{"formula": "Mo4Te3S5", "sg": "P1", "case": "neutral S vacancy (site 5 of 5), 24-atom cell", "xc": "r²SCAN+D3(BJ)", "mean outward displacement of first-shell atoms from the defect site [angstrom]": -0.016, "displacement d_max of the most displaced host atom [angstrom]": 0.116}
{"formula": "chalcostibite CuSbS2", "sg": "Pnma", "case": "(010) surface, 5.7 Å film", "xc": "PBE", "⟨dNN⟩ [angstrom]": 2.299, "film thickness (nucleus to nucleus) [angstrom]": 3.938, "minimum nearest-neighbour distance [angstrom]": 2.232}
{"formula": "W3S5Se", "case": "freestanding sheet", "xc": "HSE06", "theoretical max. energy gap near EF [eV]": 2.414, "theoretical HOMO-LUMO gap [eV]": 2.414}
{"formula": "Pb2SeTe", "sg": "R-3m", "case": "(11-20) surface plane, slab thickness = 6.8 Å", "xc": "PBEsol", "surface formation energy [J/m^2]": 0.5}
{"formula": "InBP2", "sg": "P3m1", "case": "Ge substituting for In, 1 in 9", "xc": "LDA", "density of states within about 0.4 eV of the Fermi energy [states/eV per atom]": 0.183}
{"formula": "boron subphosphide", "sg": "R-3m", "expt.": "refractive index = 2.8 (at 589 nm, in the basal plane, 300 K)", "xc": "PBEsol", "average ε∞": 7.626, "static refractive index n(0) averaged over directions": 2.761, "linear birefringence (e-ray index minus o-ray index)": 0.001}
{"formula": "Co3Pd2", "case": "slab model of the (001) surface, approximately 8 Å thick, {210} in cubic notation, with copper replacing the outermost palladium", "xc": "PBEsol", "net magnetization [Bohr magnetons per atom]": 1.1}
{"formula": "GeSi5N8", "sg": "I-4", "case": "aluminum-for-silicon substitution (AlSi) (site 2 of 2), sublattice concentration 1/20", "xc": "PBEsol", "total spin moment per cell [Bohr magnetons]": 1, "maximum local spin moment [Bohr magnetons]": 0.048}
{"formula": "Al2PAs", "sg": "P3m1", "case": "neutral vacancy on the aluminum sublattice (VAl) (next to 1 As and 3 P), 36-atom simulation cell", "xc": "PBE", "mean outward displacement of first-shell atoms from the defect site [angstrom]": -0.042, "displacement d_max of the most displaced host atom [angstrom]": 0.229}
{"formula": "HfTa2Nb3N6", "sg": "Pm", "xc": "r2SCAN", "mean atomic volume [Å³ per atom]": 11}
{"formula": "MnZnS2", "case": "slab model of the (110) surface, approximately 7 Å thick, {100} in cubic notation, with tin replacing the outermost manganese", "xc": "LDA", "net magnetization [Bohr magnetons per atom]": 0.4}
{"formula": "fluorite-type CoSi2", "sg": "Fm-3m", "case": "neutral Co vacancy, 24-atom cell, Si-rich", "xc": "SevenNet-0 (machine-learned potential)", "formation enthalpy [eV]": 0.5}